First-principles data

| compound | space group | functional | remark | result |
|---|---|---|---|---|
| Li3BiO4 | P2/c | G0W0 with the Bethe-Salpeter equation (from r2SCAN) | - | energy of the lowest direct exciton by G0W0 and the Bethe-Salpeter equation 3.34 eV; binding energy of the lowest singlet exciton on G0W0's levels 0.51 eV |
| ordered Ta0.5Nb0.5O2 | C2/m | G0W0 with the Bethe-Salpeter equation (from r2SCAN) | - | energy of the lowest direct exciton by G0W0 and the Bethe-Salpeter equation 0.88 eV; computed binding energy of the exciton that the optical gap counts 0.24 eV |
| Mg2CdO3 | P-3m1 | G0W0 with the Bethe-Salpeter equation (from r2SCAN) | - | energy of the lowest direct exciton by G0W0 and the Bethe-Salpeter equation 4.15 eV; computed binding energy of the exciton that the optical gap counts 0.35 eV |
| AlSiCN | P3m1 | G0W0 with the Wannier-Mott model (from r2SCAN) | with the binding by the Wannier-Mott model | energy of the lowest direct exciton by G0W0 and the Bethe-Salpeter equation 5.72 eV |
| SrTe2 | I4/mcm | G0W0 with the Bethe-Salpeter equation (from r2SCAN) | - | energy of the lowest direct exciton by G0W0 and the Bethe-Salpeter equation 2.21 eV; computed binding energy of the exciton that the optical gap counts 0.20 eV |
| C17H17O2N | P-1 | G0W0 with the Bethe-Salpeter equation (from r2SCAN) | - | energy of the lowest direct exciton by G0W0 and the Bethe-Salpeter equation 3.97 eV; computed binding energy of the exciton that the optical gap counts 1.34 eV; binding energy of the lowest singlet exciton on G0W0's levels 1.34 eV |
| CaBeO2 | P3121 | G0W0 with the Bethe-Salpeter equation (from r2SCAN) | - | energy of the lowest direct exciton by G0W0 and the Bethe-Salpeter equation 7.43 eV; binding energy of the lowest singlet exciton on G0W0's levels 0.725 eV |
| Sr2TeF2 | I4/mmm | G0W0 with the Bethe-Salpeter equation (from r2SCAN) | - | energy of the lowest direct exciton by G0W0 and the Bethe-Salpeter equation 4.15 eV; computed binding energy of the exciton that the optical gap counts 0.40 eV |
| hemimorphite (Zn4Si2O7(OH)2·H2O) | - | G0W0 with the Bethe-Salpeter equation (from r2SCAN) | - | energy of the lowest direct exciton by G0W0 and the Bethe-Salpeter equation 5.97 eV; computed binding energy of the exciton that the optical gap counts 0.83 eV |
| wolframite InNbO4 | - | G0W0 with the Bethe-Salpeter equation (from r2SCAN) | - | energy of the lowest direct exciton by G0W0 and the Bethe-Salpeter equation 4.64 eV; computed binding energy of the exciton that the optical gap counts 0.64 eV |